Calculated properties

(101) surface of α-cristobalite SiO₂ with a single-silanol density of 4.9 nm⁻², O atom (in C4H15HfN2O3Si; bonded to H and Hf; one of 2 alike) of the adsorbed product of the step Hf-O-H* + SiH(NMe2)3 → Hf-O-SiH(NMe2)2* + HNMe2 (earlier: HfCl4 binds at O-H and loses Cl as HCl, then H2O replaces the grafted group's Cl with OH, releasing HCl (three times)), coverage = 0.61/nm2
functional: HSE06 ΔSCF on r2SCAN+rVV10 geometries
remark: its lab check passed, but had no case like this; the product may have lower forms
O 1s core ionization energy (relative to the vacuum level of the surface with no adsorbate, calibrated using one experimental peak): 537.56 eV
O 1s relative binding energy (substrate line set to zero): -0.39 eV

fluorinated m-HfO₂(001) with 7.6 bridging F/nm², O atom (bonded to Mo) of intact adsorbed MoO2Cl2, coverage = 0.95/nm2
functional: PBEsol ΔSCF on r2SCAN+rVV10 geometries
remark: its lab check passed, but had no case like this; one of several forms of this termination; the surface is metastable, as it has a lower form; partly dissociated, with a bond stretched by over 18%
O 1s core ionization energy (relative to the vacuum level of the surface with no adsorbate, calibrated using one experimental peak): 537.36 eV
O 1s relative binding energy (substrate line set to zero): 0.85 eV

amorphous Al₂O₃ surface with OH at an areal density of 7.2 nm⁻², O atom (bonded to O and Al of the surface) of reacted atomic O (turned into HO2 (with OH from the slab, on Al)), coverage = 0.90/nm2
functional: r2SCAN ΔSCF on r2SCAN+rVV10 geometries
remark: one small patch, and a learned potential made the glass; the surface is metastable, as it has a lower form; other products may be lower; less sure, as electrons probably drifted into a level that the hole pulls down
O 1s core ionization energy (relative to the vacuum level of the surface with no adsorbate, calibrated using one experimental peak): 537.33 eV
O 1s relative binding energy (substrate line set to zero): 1.30 eV
final-state (screening) contribution to the O 1s binding energy shift from the substrate line: 0.62 eV